Computed values

| Compound | Case | Theory | Remark | Initial-state In 1s binding-energy shift (relative to its element's mean in the defect-free film) [eV] | Initial-state In 1s binding-energy shift (relative to the same atom without the defect) [eV] |
|---|---|---|---|---|---|
| amorphous mixed oxide of indium, gallium and zinc in the atomic proportions 2:1:2 | In atom (bonded to 5 O; 3.68 Å from the defect) at an O vacancy holding one H (charge -1; as H on metal; the missing O was bonded to 2 In and 1 Ga; nearest metals Ga at 1.6 Å, In at 1.6 Å, In at 2.8 Å, Ga at 3.2 Å and Zn at 3.5 Å) | r²SCAN | not checked against measurements; a learned potential made the glass; it may ionize in a larger cell; metals trap two of the electrons, and in HSE06 such forms are almost never as stable as charge +1; without the cell's charged background, about 0.2 eV higher per unit of positive charge; with the core hole its sign may differ | 0.03 | -0.13 |